DFT results

According to r2SCAN meta-GGA, tetragonal NiPd₂Cu₂Au (P4/mmm) has a formation enthalpy of -0.05 eV/atom.

According to r2SCAN meta-GGA, monoclinic YGa₃Ge (P2₁/m) has a formation enthalpy of -0.39 eV/atom.

According to r2SCAN meta-GGA, CoGaAl2 (P42/mnm) has a formation enthalpy of -0.30 eV/atom.

According to r2SCAN meta-GGA, HfAl4GeSb (P4/nmm) has a formation enthalpy of -0.07 eV/atom.

According to r2SCAN meta-GGA, cubic Ti₈N (Fm3̄m) has a formation enthalpy of -0.41 eV/atom.

According to r2SCAN+rVV10, Be2CON2 (Cmc21) has a formation enthalpy of -1.30 eV/atom.

At the HSE06 hybrid DFT level, monoclinic Ra₄AcThMo₂O₁₂ (Pm) shows a formation enthalpy of -2.75 eV/atom.

At the r2SCAN meta-GGA level, trigonal Rb₂SrBeH₆ (P3) shows a formation enthalpy of -0.38 eV/atom.

According to r2SCAN meta-GGA, trigonal ZrGeSiO₆ (P312) has a formation enthalpy of -2.79 eV/atom.

According to r2SCAN meta-GGA, rhombohedral Ba₄CuO₄ (R3̄m) has a formation enthalpy of -2.25 eV/atom.

At the r2SCAN meta-GGA level, orthorhombic NbInAl₂ (Pmma) (no spin) shows a formation enthalpy of -0.18 eV/atom.

According to r2SCAN+U+rVV10, CaCu2MnTc4O12 (Immm) has a formation enthalpy of -1.79 eV/atom.

At the DFT (PBEsol) level, tetragonal LaYFe₂Rh₂GeSi₃ (P4mm) shows a formation enthalpy of -0.88 eV/atom.

At the r2SCAN+rVV10 level, monoclinic TiRuTeO₇ (P2₁) shows a formation enthalpy of -1.77 eV/atom.

At the r2SCAN meta-GGA level, monoclinic KFeCrV₂O₈(OH) (P2₁/m) shows a formation enthalpy of -2.21 eV/atom.

According to r2SCAN meta-GGA, monoclinic MgGa₂GeN₄ (Pc) has a formation enthalpy of -0.69 eV/atom.

According to r2SCAN meta-GGA, cubic TaW (Fd3̄m) has a formation enthalpy of -0.07 eV/atom.

According to r2SCAN+rVV10, monoclinic TaVSbTe₆ (P2) has a formation enthalpy of -0.28 eV/atom.

According to r2SCAN+U, orthorhombic neodymium cobaltite has a formation enthalpy of -2.50 eV/atom.

At the r2SCAN meta-GGA level, orthorhombic Ga₂RuO₆ (Pbcn) shows a formation enthalpy of -1.48 eV/atom.

According to HSE06 hybrid DFT, orthorhombic SmIn₅Al₆O₁₈ (Pmc2₁) has a formation enthalpy of -2.51 eV/atom.

According to r2SCAN meta-GGA, monoclinic LiGdHfO₄ (C2/m) has a formation enthalpy of -3.44 eV/atom.

According to r2SCAN+rVV10, orthorhombic Ni₃BiN (Cmcm) has a formation enthalpy of 0.01 eV/atom.

According to r2SCAN+rVV10, Cu4AuPO4 (I4/m) has a formation enthalpy of -0.71 eV/atom.

According to r2SCAN meta-GGA, monoclinic Ga₂MoO₅ (P2/c) has a formation enthalpy of -1.93 eV/atom.

At the r2SCAN+rVV10 level, monoclinic ZrAs₂O₅ (C2/m) shows a formation enthalpy of -2.13 eV/atom.

At the r2SCAN meta-GGA level, monoclinic Na₃TbHfO₅ (P2/c) shows a formation enthalpy of -2.91 eV/atom.

At the r2SCAN meta-GGA level, tetragonal W₉Si₅ (I4/mcm) shows a formation enthalpy of -0.05 eV/atom.

At the r2SCAN+U+rVV10 level, triclinic Mg₄Co₈Si₁₆O₃₉(OCN)F₉ (P1) shows a formation enthalpy of -2.73 eV/atom.

At the r2SCAN meta-GGA level, hexagonal Al₂ZrN₃ (P6₃mc) shows a formation enthalpy of -1.62 eV/atom.

According to r2SCAN meta-GGA, orthorhombic ZnInHfN₃ (Pca2₁) has a formation enthalpy of -0.78 eV/atom.

At the r2SCAN meta-GGA level, tetragonal Li₈TiP₄ (P4₂mc) shows a formation enthalpy of -0.89 eV/atom.